monoclinic HfO2, vacant O site complexed with Zr replacing Hf, O site, CN = 4 (Hf), d_avg = 2.20 Å, M = 1 μB (q = -1), 0 μB (q = -2) by HSE (remark: the spin is unsure; such values missed their lab check) => Franck–Condon relaxation energy in charge state -1 after a vertical transition from charge state -2 0.69 eV, Huang-Rhys parameter for charge state -1, from the relaxed geometry of charge state -2 17, effective phonon energy ħΩ in charge state -1, along the -1/-2 configuration coordinate 30 meV, Franck–Condon relaxation energy in charge state -2 after a vertical transition from charge state -1 0.59 eV, Huang-Rhys parameter for charge state -2, from the relaxed geometry of charge state -1 14, effective phonon energy ħΩ in charge state -2, along the -1/-2 configuration coordinate 29 meV